DFT results

- ZnIn2GeN4 (space group I-42m): AMSET (on HSE06's bands) mobility of electrons in the photodiode 1513.6 cm²/(V s), mobility of holes in the photodiode 81.9 cm²/(V s)
- Na5BiO5 (space group C2/m): AMSET (on r2SCAN's bands) mobility of electrons in the photodiode 47.7 cm²/(V s), mobility of holes in the photodiode 1.1 cm²/(V s)
- Bi2Si3O9 (space group P63/m): AMSET (on r2SCAN's bands) mobility of electrons in the photodiode 7.1 cm²/(V s), mobility of holes in the photodiode 5.4 cm²/(V s)
- HgAu3I3 (space group C2/m): AMSET (on r2SCAN's bands) mobility of electrons in the photodiode 19.2 cm²/(V s), mobility of holes in the photodiode 15.1 cm²/(V s)
- hexagonal perovskite Ba3MgSb2O9, wavelength: 213, thickness: 1200, diameter: 40, bias: 3, gap: HSE06, bands: semilocal, electron mobility: 200: a device simulation on DFT inputs (remark: with an input set by hand) mobility of electrons in the photodiode 200.0 cm²/(V s)
- GeAsSe (space group Pnna), wavelength: 355, thickness: 2000, diameter: 50, bias: 3, gap: HSE06, bands: semilocal: AMSET (on r2SCAN's bands) mobility of electrons in the photodiode 73.8 cm²/(V s), mobility of holes in the photodiode 9.5 cm²/(V s)
- Sr3In2P4 (space group Pnnm): AMSET (on r2SCAN's bands) mobility of electrons in the photodiode 216.2 cm²/(V s), mobility of holes in the photodiode 59.9 cm²/(V s)
- AgCd2BO4 (space group I-42m), wavelength: 355, thickness: 2000, diameter: 50, bias: 3, gap: HSE06, bands: semilocal, electron mobility: 174: a device simulation on DFT inputs (remark: with an input set by hand) mobility of electrons in the photodiode 174.0 cm²/(V s)
- Mg2ZnTe3 (space group Cc), wavelength: 355, thickness: 2000, diameter: 80, bias: 5, gap: HSE06, bands: semilocal, hole mobility: 270, shift: 0.58: AMSET (on r2SCAN's bands) (remark: with an input set by hand) mobility of electrons in the photodiode 273.7 cm²/(V s)
- Li2AgPS4 (space group Pmn21): AMSET (on r2SCAN's bands) mobility of electrons in the photodiode 14.3 cm²/(V s), mobility of holes in the photodiode 3.8 cm²/(V s)
- Na2CdGe2S6 (space group Cc): AMSET (on r2SCAN's bands) mobility of electrons in the photodiode 13.3 cm²/(V s), mobility of holes in the photodiode 5.4 cm²/(V s)
- AgZn2BO4 (space group I-42m): AMSET (on r2SCAN's bands) mobility of electrons in the photodiode 145.6 cm²/(V s), mobility of holes in the photodiode 9.3 cm²/(V s)
- yttrium orthoscandate (space group Pnma): AMSET (on r2SCAN's bands) mobility of electrons in the photodiode 4.6 cm²/(V s), mobility of holes in the photodiode 13.1 cm²/(V s)
- Nb3SBr6Cl (space group Cm), wavelength: 355, thickness: 2000, diameter: 50, bias: 3, gap: HSE06, bands: semilocal: AMSET (on r2SCAN's bands) mobility of electrons in the photodiode 3.8 cm²/(V s), mobility of holes in the photodiode 1.4 cm²/(V s)
- HgCd2Te3 (space group Imm2): AMSET (on HSE06's bands) mobility of electrons in the photodiode 839.9 cm²/(V s), mobility of holes in the photodiode 55.8 cm²/(V s)
- Ga2Si2O7 (space group C2/c), wavelength: 193, thickness: 2000, diameter: 80, bias: 5, gap: HSE06, bands: semilocal: AMSET (on r2SCAN's bands) mobility of electrons in the photodiode 86.1 cm²/(V s), mobility of holes in the photodiode 1.8 cm²/(V s)
- Na2ZnSi3O8 (space group P21): AMSET (on r2SCAN's bands) mobility of electrons in the photodiode 20.9 cm²/(V s), mobility of holes in the photodiode 0.9 cm²/(V s)
- α-germanium(II) sulfide: AMSET (on r2SCAN's bands) mobility of electrons in the photodiode 138.9 cm²/(V s), mobility of holes in the photodiode 30.8 cm²/(V s)
- chalcopyrite AgInS2 (space group I-42d): AMSET (on HSE06's bands) mobility of electrons in the photodiode 343.1 cm²/(V s), mobility of holes in the photodiode 34.3 cm²/(V s)
- Dy9B5S21 (space group R3): AMSET (on r2SCAN's bands) mobility of electrons in the photodiode 5.0 cm²/(V s), mobility of holes in the photodiode 2.9 cm²/(V s)
- NbSeSCl2 (space group P-1): AMSET (on r2SCAN's bands) mobility of electrons in the photodiode 12.9 cm²/(V s), mobility of holes in the photodiode 6.6 cm²/(V s)
- AgPtO2 (space group P2/m): AMSET (on r2SCAN's bands) mobility of electrons in the photodiode 29.7 cm²/(V s), mobility of holes in the photodiode 2.9 cm²/(V s)
- BaSi4O9 (space group P321): AMSET (on r2SCAN's bands) mobility of electrons in the photodiode 14.6 cm²/(V s), mobility of holes in the photodiode 1.9 cm²/(V s)
- TlBi3O4Br2 (space group Amm2): AMSET (on r2SCAN's bands) mobility of electrons in the photodiode 10.9 cm²/(V s), mobility of holes in the photodiode 2.2 cm²/(V s)